{"compound": "monolayer of NbOCl2 isostructural with NbOI2", "system": "at +2% strain along the halogen-bridged axis with the other axis held, relaxed from a polar start", "method": "DFT-r2SCAN", "remark": "not checked against measurements", "lattice constant along the metal-oxygen chain axis [Å]": 3.881, "lattice constant along the halogen-bridged axis [Å]": 6.847, "thickness between the outermost atomic planes [angstrom]": 3.88, "metal dimerization (long minus short metal-metal distance across the halogen bridges) [Å]": 0.893, "in-plane 2D electric polarization [pC/m]": 153, "Z_eff per metal atom over its polar displacement [e]": 9.7}
{"compound": "amorphous InGaZnO4 of low density (5.53 g/cm³)", "system": "In atom (bonded to 6 O at 2.12 to 2.23 Å), defect-free, quenched sample 5", "method": "HSE06 on r²SCAN geometries", "remark": "such values missed their lab check, which had only other elements; a learned potential made the glass", "¹¹⁵In quadrupolar coupling constant C_Q [MHz]": 147}
{"compound": "Mg + Cs system (two neutral atoms in free space)", "system": "lowest electronic state found, head-on collision, by centre-of-mass energy", "method": "scalar-relativistic CCSD(T)", "remark": "not checked against measurements", "turning-point distance for a collision energy of 1 eV [angstrom]": 2.908, "turning-point distance for a collision energy of 3 eV [angstrom]": 2.356, "turning-point distance for a collision energy of 10 eV [angstrom]": 1.833, "turning-point distance for a collision energy of 30 eV [angstrom]": 1.453, "turning-point distance for a collision energy of 100 eV [angstrom]": 1.065, "turning-point distance for a collision energy of 300 eV [angstrom]": 0.791}
{"compound": "amorphous HfO2 bearing 6.7 OH groups per square nanometer", "system": "O atom (in C5HF6O2; bonded to C, and to Hf of the surface) of reacted hexafluoroacetylacetone (enol) (split into C5HF6O2 (on Hf) and H (on O)), coverage 0.84 per nm²", "method": "HSE06 ΔSCF on r²SCAN+rVV10 geometries", "remark": "not checked against measurements; one small patch, and a learned potential made the glass; other products may be lower", "core-level O 1s binding-energy shift (relative to O bonded to C in gaseous Hhfac) [eV]": -2.56}
{"compound": "an isolated pair of neutral Ar and Pb atoms", "system": "lowest electronic state found, relative to the separate atoms", "method": "scalar-relativistic Hartree-Fock", "remark": "not checked against measurements; lacks spin-orbit coupling, which matters here", "pair potential V(r) at r = 2.8 Å [eV]": 0.368, "pair potential V(r) at r = 3 Å [eV]": 0.185}
{"compound": "(21-30)-oriented 180° domain wall in InN with the wurtzite structure", "system": "an IDB* with a kink every 2½ cells, whose step moves those kinks, at -2% biaxial strain across the polar axis", "method": "DFT-r2SCAN", "remark": "not checked against measurements; one structure has almost no gap", "domain wall energy density [mJ/m²]": 264.6, "domain-wall motion barrier per unit wall area [mJ/m²]": 168.4}
{"compound": "unsupported 3-cation-layer ZrO2 (101) slab cleaved from the tetragonal P42/nmc phase", "system": "indexed on a 3.6 × 3.6 × 5.2 Å cell, in-plane lattice relaxed, with areas as cut, bare", "method": "r²SCAN+rVV10", "remark": "not checked against measurements; the film left that phase as it relaxed, and what it became depends on the search", "avg. cation Bader charge, cation layer no. 1 from surface, avg. of both faces [e]": 2.69, "avg. cation Bader charge, cation layer no. 2 from surface, avg. of both faces [e]": 2.70}
{"compound": "a 5-atom W cluster on α-cristobalite SiO2(101) with 4.9 Si-CH3 per nm²", "system": "lowest form found, unreacted with the surface", "method": "r²SCAN+rVV10", "remark": "this method missed its lab check; rests on an intact structure that is metastable against reacting with the surface", "per-atom dissociation energy of the supported cluster into isolated adatoms [eV]": 3.83, "ΔE for detaching one adatom to infinite separation on the surface [eV]": 5.83, "ΔE of fission into supported clusters of size 3 and 2 [eV]": 7.14}
{"compound": "CH2C(CH)NCH* → CHC(CH)NCH* + H* on the Si-terminated CoSi2(111) surface", "method": "r²SCAN+rVV10//rev-vdW-DF2", "remark": "not checked against measurements", "reaction energy for separately adsorbed reactants and products [eV]": 0.37}
{"compound": "Mg + Zr system (two neutral atoms in free space)", "system": "lowest electronic state found, spin-unrestricted", "method": "scalar-relativistic Hartree-Fock", "remark": "unlike r2SCAN's", "Nα − Nβ at R = 1.6 Å": 4}
{"compound": "clean ruthenium (0001) surface", "system": "reaction Ru(tmm)(CO)3 → Ru(tmm)(CO)2* + CO* (Ru(tmm)(CO)3 = tricarbonyl(trimethylenemethane)ruthenium) at a full inhibitor layer of benzenethiol (bound by PhSH → C6H5* + S* + ½ H2; 1.9 per nm²), less one molecule per cell,, 1.57 nm² cell, gas at 10 Pa", "method": "transition-state theory on rev-vdW-DF2//r²SCAN+rVV10", "remark": "not checked against measurements; from a constrained structure, not a true saddle; the product can fall back, so it assumes a further step that takes 1 s; with estimated vibrations", "log10 of the net rate per site in s⁻¹ at 150 °C, ignoring competing reactions": 1.8, "log10 of the net rate per site in s⁻¹ at 250 °C, ignoring competing reactions": 1.5, "log10 of the net rate per site in s⁻¹ at 350 °C, ignoring competing reactions": 1.2}
{"compound": "reaction cyclo[CH2CH2CH2CH2CH2]* → cyclo[CH2CH2CH2CH2CH]* + H* on Al-terminated γ-TiAl(110)", "method": "RPBE//rev-vdW-DF2", "remark": "the reactant is unbound in this method, so this means little", "reaction barrier measured from the adsorbed reactant [eV]": 1.74}
{"compound": "adsorbate-free Mo(110)", "system": "Ru atom (bonded to 7 C, and to 4 Mo of the surface) of intact adsorbed (2,4-dimethylpentadienyl)(ethylcyclopentadienyl)ruthenium, coverage 0.89 per nm²", "method": "RPBE ΔSCF on r²SCAN+rVV10 geometries", "remark": "its lab check passed, but had no case like this; partly dissociated, with a bond stretched by over 18%; its calibration, in a metal, may not carry over; less sure for a transition metal in a compound", "Ru 3d5/2 BE (vs. EF, one-point calibration to experiment) [eV]": 279.78}
{"compound": "bare (100)-oriented silicon surface with asymmetric dimers in a primitive (2×2) pattern", "system": "S atom (in C2H5S; bonded to C, and to Si of the surface) of reacted EtSH (split into C2H5S (on Si) and H (on Si)), coverage 0.85 per nm²", "method": "PBEsol ΔSCF on r²SCAN+rVV10 geometries", "remark": "not checked against measurements; other products may be lower", "S 2p3/2 binding energy shift vs. S bound to H and C in gaseous EtSH [eV]": -2.03}
{"compound": "TiN(111) covered by 2/3 ML O + 1/3 ML OH, both on the N sites that continue the bulk lattice", "system": "surface Ti atom (bonded to 3 O, and to 2 F of the adsorbate; 1.0 Å above the adsorbate-free surface's top heavy atom) beside reacted F2 (split into 2 × F (on Ti)), coverage 1.08 per nm²", "method": "RPBE ΔSCF on r²SCAN+rVV10 geometries", "remark": "its lab check passed, but had no case like this; an idealized termination; its calibration, in a metal, may not carry over; other products may be lower", "Ti 2p3/2 BE (vs. EF, one-point calibration to experiment) [eV]": 456.36}
{"compound": "gas-phase abstraction Ru(EtCp)(dmpd) + H → Ru(cyclo[C(CHCH3)CHCHCHCH])(dmpd) + H2", "system": "dmpd: 2,4-dimethylpentadienyl", "method": "ωB97X-D3(BJ)", "reaction entropy ΔSr (298 K, 1 bar) [J/(mol K)]": 34.1, "ZPE contribution to the enthalpy of reaction [kJ/mol]": -12.0}
{"compound": "MgO:Be (rock salt, 1 Be_Mg in 16 f.u.)", "system": "(111) film at -2% biaxial strain, space group Cm, pseudocubic axes a ≤ b ≤ c, single domain at 0 K and fixed strain", "method": "r²SCAN+rVV10 with PBEsol's Born charges and ε∞", "remark": "this method missed its lab check; r2SCAN+rVV10 misses the rise in permittivity seen in real (Be,Mg)O films", "directionally averaged static relative permittivity εr": 9.29, "static dielectric constant perpendicular to the film": 9.88, "static relative permittivity along the a axis": 9.21, "static εr along b": 9.21, "static dielectric tensor component εcc": 9.45}
{"compound": "aqueous [PtCl3(OH)(H2O)2]", "system": "octahedral, singlet", "method": "ωB97M-V/SMD//B3LYP-D4 with no outer waters", "partial charge on Pt from IAO population analysis [e]": 1.43, "average net charge per Cl ligand from IAO population analysis [e]": -0.47, "average intrinsic atomic orbital (IAO) charge per coordinated water molecule [e]": 0.21, "IAO fragment charge of the hydroxido ligand [e]": -0.44, "highest IAO charge on any H atom [e]": 0.452}
{"compound": "gaseous Rh(OH)3⁻", "system": "doublet, anion of: trihydroxorhodium", "method": "ωB97X-D3(BJ)", "length of the shortest bond between central Rh and ligand O [angstrom]": 1.949, "maximum centre-to-ligand Rh–O distance [angstrom]": 1.985, "O-Rh-O bond angle (min.) [degrees]": 93, "maximum O–Rh–O valence angle [degrees]": 175}
{"compound": "aqueous cleavage of the Si-O bond of Si(CH3)3-OSi(OH)3 (a cluster model of a silylated oxide or low-k film) by HF with H3PO4", "system": "3 further explicit waters, etchant at 1 mol/L, its parts already together, direct path with no adduct", "method": "PBE0-D3(BJ)/SMD//B3LYP-D4", "remark": "this method missed its lab check", "Gibbs free energy of activation ΔG‡ at 25 °C for the greatest climb from the reactants or any previously reached minimum [kJ/mol]": 94.7, "log10 of the reaction rate per bond in 1/s from the Eyring equation at 25 °C with the preassociated etchant complex at 1 M": -3.8}
{"compound": "Ge", "space_group": "Fd-3m", "system": "in biaxial tension in (111), equal strains in the plane, free along its normal", "method": "RPBE", "in-plane Cauchy stress (σ1 + σ2)/2 under 12% biaxial strain [GPa]": 8.83, "in-plane Cauchy stress (σ1 + σ2)/2 under 14% biaxial strain [GPa]": 9.30, "in-plane Cauchy stress (σ1 + σ2)/2 under 16% biaxial strain [GPa]": 9.57, "in-plane Cauchy stress (σ1 + σ2)/2 under 18% biaxial strain [GPa]": 9.69, "in-plane Cauchy stress (σ1 + σ2)/2 under 20% biaxial strain [GPa]": 9.68, "in-plane Cauchy stress (σ1 + σ2)/2 under 22% biaxial strain [GPa]": 9.54}
{"compound": "dissociative electron ionisation of isolated Si(CF3)F2 (products: SiF2, CF3⁺, 2 e⁻)", "method": "PBE0-D3(BJ)//ωB97X-D3(BJ)", "remark": "not checked against measurements", "thermodynamic energy threshold E_thr at 0 K [eV]": 10.56}
{"compound": "gaseous [Mg(OiPr)2]2", "method": "PBE0-D3(BJ)", "electric dipole moment [D]": 0.29, "highest occupied molecular orbital eigenvalue, ε_HOMO [eV]": -6.68, "calculated HOMO-LUMO separation [eV]": 5.95, "zero-point vibrational correction [kJ/mol]": 1032.5, "molar entropy under standard conditions of pressure, 298 K [J/(mol K)]": 732, "harmonic wavenumber of the most intense infrared absorption [cm⁻¹]": 1269}
{"compound": "the aqueous equilibrium [ReO3(OH)(H2O)] + Cl⁻ + H⁺ ⇌ [ReO3Cl(H2O)2]", "method": "LC-ωPBE-D3(BJ)/SMD//B3LYP-D4 with no outer waters and a literature proton hydration energy", "remark": "not checked against measurements, and ωB97M-V/SMD's mean absolute error on binding constants is 8.1 log units", "log10 equilibrium constant (25 °C)": 2.0}